Computed values

PBEsol predicts that monoclinic Cd1 Cu2 Ge1 Se3 Te1 [Cm] (uniaxial strain ε = -1% along [010]) has an elastic strain energy of 0.461 meV per atom and an axial stress under uniaxial loading (tensile positive) of -0.632 GPa.